Q: What does r²SCAN give for V3GeC [Cmcm]?
A: The theoretical density is 6.63 g/cm3, the energy above the convex hull of competing phases is -5 meV atom⁻¹, the cohesive energy (E$_{coh}$) is 5.63 eV per atom and the total density of states (TDOS) at E$_{F}$ is 0.55 per eV per atom.

Task: estimate the r2SCAN+rVV10 result for In4TeSe2 [Pnnm].
Answer: theoretical density 6.02 g/cm3, energy above the convex hull of competing phases 16 meV atom⁻¹ and cohesive energy (E$_{coh}$) 3.13 eV per atom